DFT results

lanthanum yttrium nitride La₅YN₅ in C2/m by r2SCAN meta-GGA -> shear elastic modulus 64.6 GPa, tensile modulus 161 GPa, transverse contraction ratio 0.24, density ρ 6.66 g/cc, K 105 GPa, universal anisotropy 0.01
strontium calcium sulfide SrCa₂S₃ in P-3m1 by r2SCAN meta-GGA -> bulk modulus 58 GPa
copper neptunium fluoride CuNpF₆ in P-1 by r2SCAN meta-GGA -> m_e* at 10° from b 4.5 mₑ, electron mass 11° off the c-axis 4.8 mₑ
Rb2TaPo3O12 in R-3m by r2SCAN meta-GGA -> n(Rb 4p) per atom summed over filled states 6.0, rubidium 4p band centre (filled states only, Fermi level at zero) -9.94 eV, n(Ta 5d) per atom summed over filled states 2.3, tantalum 5d band centre (filled states only, Fermi level at zero) -4.46 eV, n(Po 6p) per atom summed over filled states 1.3, polonium 6p band centre (filled states only, Fermi level at zero) -5.87 eV
ordered LiBr₀.₇₅Cl₀.₂₅ in Pmn2₁ by r2SCAN meta-GGA -> enthalpy of formation -1.82 eV/atom
KLiFe2Br8 in P-3 by r²SCAN+U+rVV10 -> energy separation to the next valence band of the same spin 0.00 eV
Y2PdAu in P4/mmm by r2SCAN meta-GGA -> d_NN(Y–Au) 3.07 angstrom, d_NN(Y–Pd) 3.07 angstrom
Li2PaRuO6 in R-3 by r2SCAN meta-GGA -> absolute value of the spin moment μ_S at the Ru site (SOC included) 1.57 μ_B
Ca-Hf-Pt compound CaHfPt₂ in P4/mmm by r2SCAN meta-GGA -> shear elastic modulus 43.1 GPa, tensile modulus 114 GPa, transverse contraction ratio 0.32, density ρ 12.6 g/cc, K 107 GPa, universal anisotropy 0.14
gadolinium tungsten oxide Gd₂WO₆ in C2/c by r2SCAN meta-GGA -> shear elastic modulus 54.4 GPa, tensile modulus 143 GPa, transverse contraction ratio 0.31, density ρ 8.32 g/cc, K 122 GPa, universal anisotropy 0.72
AlPTe₄ in P-42c by r²SCAN+rVV10 -> main component V_zz of the EFG tensor at Te 70.1 ×10²¹ V/m², electric field gradient asymmetry η at the tellurium nucleus 0.34
W-Co compound WCo₃ in Pm-3m by r2SCAN meta-GGA -> local magnetic moment on W -0.18 μ_B, local magnetic moment on Co 0.48 μ_B
RbPb₂IO₆ in P2₁/c by r2SCAN meta-GGA -> enthalpy of formation -1.05 eV/atom
bismuth nickel scandium oxide Bi₂NiScO₆ in Pc by r²SCAN+U -> electron effective mass m* 6.40 mₑ
calcium copper zinc germanide Ca₂Cu₄ZnGe₃ in P-4m2 by r2SCAN meta-GGA -> main component V_zz of the EFG tensor at Ca 1.07 ×10²¹ V/m², electric field gradient asymmetry η at the calcium nucleus 0.40, Ca quadrupolar coupling constant C_Q (absolute value) 1.05 MHz, frequency of the uppermost Ca NQR line 0.222 MHz, main component V_zz of the EFG tensor at Zn 0.44 ×10²¹ V/m², electric field gradient asymmetry η at the zinc nucleus 0.00
Y-Fe-In compound Y₄Fe₄In in C2/m by r2SCAN meta-GGA -> enthalpy of formation 0.01 eV/atom